Simulation summary

TaV2Pd2 in Fmmm was studied in rev-vdW-DF2 (remark: doubtful: it includes the strain energy of another functional's geometry), where its mixing enthalpy with respect to I4/mmm Ta3Pd2 and I4/mmm V3Pd2 equals 63.19 meV per atom. W4Ag in I4/m, No. 87 was studied in DFT-PBEsol, where its bulk modulus K equals 269 GPa. Within hybrid DFT (HSE06), SiC3O8 in C2, No. 5 (remark: doubtful: it includes the strain energy of another functional's geometry) is found to have a heat of formation of -1.4 eV atom⁻¹. Within MS2, Ti3NiRh2 in P4/mmm, No. 123 (remark: doubtful: it includes the strain energy of another functional's geometry) is found to have a heat of formation of -0.6 eV atom⁻¹. Within HSE12s, InBSb2 in P-4m2 (+2% uniaxial strain along [100]) is found to have an electronic DOS in a window of about ±0.2 eV centered on the Fermi energy of 0.041 states/eV per atom, an E_strained − E_unstrained of 2.938 meV per atom and a longitudinal stress in uniaxial tension (+) or compression (−) of 1.836 GPa. Within DFT-PBEsol, Sr2SeH2 in I4/mmm, No. 139 (with the lattice vectors of Sr2TeH2) is found to have a min. optical phonon freq. at Γ (imag. as negative) of 62.04 cm⁻¹, a one-third of the trace of the high-frequency dielectric tensor of 5.173, a direction-averaged n(0) of 2.275 and an optical anisotropy Δn (ne − no) of 0.010. Within HSE06+D3(BJ), In2Ga2STe3 in P3m1, No. 156 (+3% (0001) biaxial strain, out-of-plane dimension fixed) is found to have a calculated E_gap of 0.6 eV. Sc6InN7 in I4/mmm, No. 139 was studied in DFT (r2SCAN) (remark: without LO-TO splitting), where its maximum zone-center phonon frequency (no LO-TO splitting) equals 662 cm⁻¹.